According to perturbation theory (r²SCAN), sulvanite-type Cu₃Se₄Ta (P4̄3m, No. 215) (temperature: 900, bands: hse06, carriers: electrons, doping: 19) has a high-frequency dielectric constant used as input to AMSET of 6.6.
According to r²SCAN+DMFT at 600 K, paramagnetic, with an assumed rate for phonons, LiNi₆O₇ (C2/m, No. 12) (double counting: following, bands: r2scan, kelvin: 600) has a DMFT resistivity at 600 K of 368 μΩ cm.
According to rev-vdW-DF2, Ca₃N₄O₃W₂ (Cmc2₁, No. 36) has a D_calc of 6.40 g/cc.
At the HSE level, Ag₂InIrO₄ (P3̄1m, No. 162) shows a total magnetic moment per atom of 0.00 Bohr magnetons per atom.
According to r²SCAN, O₂Sn₃Sr₇ (Cmmm, No. 65) has a formation energy per atom of -1.45 eV per atom.
According to r²SCAN+U, CdO₉V₄ (P4/n, No. 85) (temperature: 300) has a four-phonon scattering fraction for heat-carrying modes at 300 K from the Boltzmann transport equation with r2SCAN+U of 7.9 % and a MFP above which phonons contribute half of κ_L at 300 K from the Boltzmann transport equation with r²SCAN+U of 28.9 nm.
According to HSE, YSiS3 (R-3) has a calculated lowest direct bandgap of 2.33 eV and a calculated band gap including spin-orbit coupling of 2.27 eV.
According to HSE, AlC₄NSi₄ (Cmc2₁, No. 36) has a calculated band gap of 3.25 eV.
At the r²SCAN with independent particles and HSE06's gap level, Sc(C2H3O3N2)(OH)F (P21) (gap: HSE06, wavelength: 589, thickness: 500) shows a polarization-dependent absorption edge shift of 0.27 eV, an absorption coefficient at 589 nm of 0.00 per μm, a theoretical maximum solar cell efficiency for a film 500 nm thick of 0.0 %, a high-frequency dielectric constant ε_∞ in the independent-particle approximation of 2.62 and an Abbe number (ν_d) of 47.9.
According to r²SCAN, Zr3BeB5 (Amm2) has an electrical resistivity of a square nanowire 8 nm wide at 300 K (r2SCAN, with any SOC correction) of 22.5 μΩ cm, a Drude scattering time τ at 300 K of 23.2 fs, a ρ_ph(77 K) from Ziman's formula (r2SCAN, with any SOC correction) of 0.51 μΩ cm, a r2SCAN plasma frequency of 4.72 eV, a phonon-limited TCR at 300 K (r2SCAN, including any SOC correction) of 0.503 % per K and a r2SCAN electrical resistivity anisotropy ratio (max/min, including any SOC correction) of 1.38.
According to GGA-PBEsol, the (001) surface of Al₂BaGe₂ (I4/mmm, No. 139) has an E_surf of 0.55 J/m2.
According to HSE, BaHgK₂Sb₂ (Pmc2₁, No. 26) has a calculated lowest direct bandgap of 0.35 eV.